Calculated properties

hexagonal Sr4Mn3Ge3O15(0001) surface (space group No. 176), outermost layer MnO2 (out of Mn3O6), subsurface Sr4Ge3O9 / r2SCAN / WF 4.71 eV
triclinic Ni7PtSi8(010) surface (space group No. 2), outermost layer Ni, subsurface Si, Ni and Si / r2SCAN / WF 4.83 eV